DFT results

Ca (110)/YScO3 (001) junction, coincidence cell 2; r²SCAN+rVV10; shortest distance across: 2.22 Å; interface dipole: 0.464 eV
BaHI (001)/MgF2 (100) heterostructure; r²SCAN+rVV10 with HSE06 band edges; valence offset (film less substrate): 5.41 eV; conduction offset (film less substrate): -0.732 eV
Er (0001)/TlBiTe2 (0001) junction; r²SCAN+rVV10; shortest distance across: 2.89 Å; interface dipole: -0.149 eV
Au (111) on top of CdZnTe2 (100) [zincblende (110)]; r²SCAN+rVV10 with HSE06 band edges (remark: this method failed a lab check: a barrier's change between two metals on one substrate); electron barrier: 0.868 eV; hole barrier: 0.661 eV
TaO2 (110)/CaSO4 (010) junction; r²SCAN+rVV10 (remark: this method failed a lab check: work of separation); work of separation: 0.578 J/m²
C2/m CuAl(001) on F-43m TiPtSn(100), fit 2; r²SCAN+rVV10; shortest distance across: 2.45 Å; interface dipole: 0.227 eV
Cmc21 Sr2Nb2O7(010) on Pnma SrZrO3(010), fit 2; r²SCAN+rVV10 with HSE06 band edges; valence offset (film less substrate): -0.889 eV; conduction offset (film less substrate): -2.14 eV
ordered Ga0.5Al0.5P (space group P-4m2); r²SCAN+rVV10; net magnetic moment: 0.00 μB per atom
ZrB12 (100)/YNi2 (100) junction; r²SCAN+rVV10; work of separation: 5.04 J/m²; shortest distance across: 2.00 Å; contact potential: 0.782 eV
tetragonal MoO2 (100) on top of KPrTe2 (10-14); r²SCAN+rVV10 with HSE06 band edges (remark: this method failed a lab check: a barrier's change between two metals on one substrate; 4f levels left out); electron barrier: 1.38 eV; hole barrier: 0.223 eV
Ca2PI (0001)/Cs2SnCl6 (110) heterostructure, coincidence cell 2; r²SCAN+rVV10 with HSE06 band edges; valence offset (film less substrate): 2.73 eV; conduction offset (film less substrate): 1.13 eV
ErSi on BeTe(001); r2SCAN; interface energy: -0.0346 J/m²